First-principles data

Calculations on BiRb3S4 (No. 217) with revTPSS yield a volume of 33.9 Å³ per atom.
Calculations on Ra2Si (No. 225) with r²SCAN yield a volume of 46.2 Å³ per atom.
With PET-OMat-S (machine-learned potential), we obtain for Ru8Ni (No. 139) a volume of 13.5 Å³ per atom.
Calculations on Ir4Fe5 (No. 139) with HSE06 (remark: not the ground state) yield a volume of 13.5 Å³ per atom.